DFT results

We ran HSE06 on the vacancy-C pair (V_B–C_B) in BN (F4̄3m) (charge +1, spin 3/2, about Cs symmetry, nucleus: B with 4 N at 1.53 to 1.57 Å, 3.08 Å from the atom with the most spin, mean of 2 alike) (remark: in a test radical the isotropic part was over 25% off the all-electron value) and found that its a_iso(¹¹B) is -6.25 MHz and its axial part b of the boron-11 hyperfine tensor (where A∥ = a + 2b) is 1.05 MHz.